Within PBEsol+DMFT, the lithium lanthanum iron oxide LiLa₂FeO₆ [R-3] (remark: not the ground state) is found to have a largest local d moment surviving at long times in the paramagnet of 2.825 μ_B and a largest unscreened (instantaneous) d-shell local moment of 3.092 μ_B. Within PBEsol+DMFT, Mn₂Pd₆Ag intermetallic [C2/m] (remark: not the ground state) is found to have a largest local d moment surviving at long times in the paramagnet of 4.139 μ_B and a largest unscreened (instantaneous) d-shell local moment of 4.210 μ_B.